Simulation summary

PBE+SOC predicts that a 2D slab of ordered Sn0.25Ge0.75Se (ε_biax = +0.8% in plane) has a directionally averaged hole effective mass (harmonic mean) of 0.249 m_e.

PBE+D3(BJ) gives WMoO4 [Cm] (at 4 GPa) a directionally averaged hole effective mass (harmonic mean) of 0.417 m_e.

GGA-PBE predicts that hafnium silicate (HfSiO4) [Pmma, #51] (remark: doubtful) has a directionally averaged hole effective mass (harmonic mean) of 1.517 m_e.

PBE+D3(BJ) predicts that InGa3Se2S2 [P3m1, #156] has a directionally averaged hole effective mass (harmonic mean) of 0.277 m_e.